Crystal; Space group; Functional; Result
Ga₂₃Sn₂As₁₁P₁₂(11-20) surface; P3m1; r2SCAN; specific surface energy 0.73 J m⁻²
AgIrO₃; P-1; r2SCAN; "shear modulus G 21 GPa; Young's modulus (Y) 59 GPa"